Simulation summary

AlTa4Se8 in F-43m by r²SCAN => 3p orbital population per Al atom (occupied states) 1.6, 5d orbital population per Ta atom (occupied states) 3.9, occupied Ta 5d band center relative to the Fermi level -3.26 eV, 4p orbital population per Se atom (occupied states) 4.5, occupied Se 4p band center relative to the Fermi level -4.09 eV
YAuO3 in No. 57 by r²SCAN => 4d orbital population per Y atom (occupied states) 1.1, yttrium 4d band centre (filled states only, valence band top at zero) -3.05 eV, 5d orbital population per Au atom (occupied states) 8.7, gold 5d band centre (filled states only, valence band top at zero) -3.90 eV, 2p orbital population per O atom (occupied states) 4.9, oxygen 2p band centre (filled states only, valence band top at zero) -2.60 eV
MgMn2Ga2 in P4/mbm by r²SCAN => 3d orbital population per Mn atom (occupied states) 5.7, occupied Mn 3d band center relative to the Fermi level -3.10 eV, 4s orbital population per Ga atom (occupied states) 1.2, occupied Ga 4s band center relative to the Fermi level -7.36 eV, 4p orbital population per Ga atom (occupied states) 2.8, occupied Ga 4p band center relative to the Fermi level -3.70 eV
La4Au3Sn in Pmm2 by r²SCAN => 5d orbital population per La atom (occupied states) 2.1, occupied La 5d band center relative to the Fermi level -2.11 eV, 4f orbital population per La atom (occupied states) 0.2, occupied La 4f band center relative to the Fermi level -1.86 eV, 5d orbital population per Au atom (occupied states) 9.5, occupied Au 5d band center relative to the Fermi level -4.97 eV
EuSi2O2N2 in P1 by r²SCAN => 2p orbital population per O atom (occupied states) 5.0, oxygen 2p band centre (filled states only, valence band top at zero) -6.32 eV, 2p orbital population per N atom (occupied states) 4.5, nitrogen 2p band centre (filled states only, valence band top at zero) -7.19 eV
Lu2Se3 in No. 70 by r²SCAN+rVV10 => 5d orbital population per Lu atom (occupied states) 1.9, 4f orbital population per Lu atom (occupied states) 14, lutetium 4f band centre (filled states only, valence band top at zero) -4.38 eV, 4p orbital population per Se atom (occupied states) 4.6, selenium 4p band centre (filled states only, valence band top at zero) -2.15 eV
Zr4Ni7Ge6 in No. 229 by r²SCAN => 4d orbital population per Zr atom (occupied states) 3.2, occupied Zr 4d band center relative to the Fermi level -2.84 eV, 3d orbital population per Ni atom (occupied states) 8.8, occupied Ni 3d band center relative to the Fermi level -2.38 eV, 4s orbital population per Ge atom (occupied states) 1.4, occupied Ge 4s band center relative to the Fermi level -9.48 eV
Dy2CoSi2 in C2/m by r²SCAN => 5d orbital population per Dy atom (occupied states) 2.2, occupied Dy 5d band center relative to the Fermi level -2.31 eV, 3d orbital population per Co atom (occupied states) 7.9, occupied Co 3d band center relative to the Fermi level -1.90 eV, 3p orbital population per Si atom (occupied states) 3.0, occupied Si 3p band center relative to the Fermi level -2.79 eV
NiRh2Te4 in No. 12 by r²SCAN => 5p orbital population per Te atom (occupied states) 4.1, occupied Te 5p band center relative to the Fermi level -3.93 eV
UCoB4 in No. 55 by r²SCAN => 2p orbital population per B atom (occupied states) 2.4, occupied B 2p band center relative to the Fermi level -4.73 eV
SrPdAuGa2 in No. 119 by r²SCAN => 4d orbital population per Pd atom (occupied states) 9.4, occupied Pd 4d band center relative to the Fermi level -3.09 eV, 5d orbital population per Au atom (occupied states) 9.6, occupied Au 5d band center relative to the Fermi level -5.11 eV, 4s orbital population per Ga atom (occupied states) 1.3, occupied Ga 4s band center relative to the Fermi level -6.54 eV
ScAgAl in P63/mmc by r²SCAN => 3d orbital population per Sc atom (occupied states) 1.8, occupied Sc 3d band center relative to the Fermi level -1.82 eV, 4d orbital population per Ag atom (occupied states) 9.7, occupied Ag 4d band center relative to the Fermi level -5.62 eV, 3p orbital population per Al atom (occupied states) 2.7, occupied Al 3p band center relative to the Fermi level -2.49 eV
BaCr4Sb2O12 in No. 87 by r²SCAN+U => 5p orbital population per Ba atom (occupied states) 5.9, barium 5p band centre (filled states only, valence band top at zero) -11.82 eV, 3d orbital population per Cr atom (occupied states) 4.1, chromium 3d band centre (filled states only, valence band top at zero) -2.09 eV, 5s orbital population per Sb atom (occupied states) 0.7, antimony 5s band centre (filled states only, valence band top at zero) -8.57 eV
Mg6CdIn in No. 187 by r²SCAN => 4d orbital population per Cd atom (occupied states) 10, occupied Cd 4d band center relative to the Fermi level -9.27 eV, 5s orbital population per In atom (occupied states) 1.7, occupied In 5s band center relative to the Fermi level -5.85 eV, 5p orbital population per In atom (occupied states) 3.8, occupied In 5p band center relative to the Fermi level -2.81 eV
C12H14I6N2 in No. 2 by r²SCAN+rVV10 => 5p orbital population per I atom (occupied states) 5.2, iodine 5p band centre (filled states only, valence band top at zero) -1.42 eV
RhPdZnSn in I-4m2 by r²SCAN => 4d orbital population per Rh atom (occupied states) 8.6, occupied Rh 4d band center relative to the Fermi level -2.69 eV, 4d orbital population per Pd atom (occupied states) 9.4, occupied Pd 4d band center relative to the Fermi level -3.87 eV, 3d orbital population per Zn atom (occupied states) 10, occupied Zn 3d band center relative to the Fermi level -7.88 eV